Computed values

1. orthorhombic AlNi₂Dy₂ (space group No. 71), (101) slab, terminated by half a plane of Ni, with Dy beneath: DFT (r2SCAN) workfunction 3.6 eV
2. GaTi₂N MAX phase, (101̄0) slab, Ti₂Ga-terminated, with Ti₂Ga beneath: DFT (r2SCAN) workfunction 3.9 eV
3. L10 PtFe, (001) slab, Fe-terminated, with Pt beneath: DFT (r2SCAN) workfunction 4.4 eV
4. orthorhombic V₃La₅O₇S₆ (space group No. 59), (010) slab, LaVOS₂-terminated, with O beneath: DFT (r2SCAN) workfunction 3.9 eV
5. hexagonal Nb₃NiS₆ (space group No. 182), (101̄1) slab, terminated by half a plane of Nb, with S, S, Nb, S, S, Nb, S, S, Nb, S and Ni beneath: DFT (r2SCAN) workfunction 4.7 eV
6. TaNiB (space group Cmcm), (010) surface, ending in Ni over Ta: DFT (r2SCAN) workfunction 5.1 eV
7. tetragonal Al₅CoMn₄ (space group No. 123), (001) slab, Al-terminated, with Mn, Al, Mn and Al beneath: DFT (r2SCAN) workfunction 4.3 eV
8. orthorhombic Rh₃YSi₂ (space group No. 74), (010) slab, YRh-terminated, with Si beneath: DFT (r2SCAN) workfunction 4.0 eV